Computed values

Calculations on a recoiling W atom in WS2 (2H polytype, bonded to 6 S, 150-atom cell at 0 K, at r2SCAN+rVV10's lattice, kicked along [-1 0.5 0.5 0.29], 24° from pointing at a bonded neighbour, on a line that passes 1.0 Å from the S atom 2.2 Å ahead, one trajectory after a recoil of 20.6 eV) with HSE06 on r2SCAN geometries (remark: not checked against measurements) yield a potential energy over the perfect crystal's (at the trajectory's highest frame) of 18.20 eV.

With r2SCAN molecular dynamics, we obtain for a lattice S atom given an initial recoil energy in MoS2 (2H stacking, 3 Mo nearest neighbours, 0 K, 150-atom cell with r2SCAN+rVV10 lattice parameters, initial velocity roughly 3° from [0001], at 47° to a bond, line of flight passing 0.2 Å from the S atom 3.1 Å ahead, individual trajectory for a 32.6 eV recoil) a potential energy over the perfect crystal's (at 444.5 fs) of 17.11 eV and a potential energy over the perfect crystal's (at 663.16 fs) of 14.85 eV.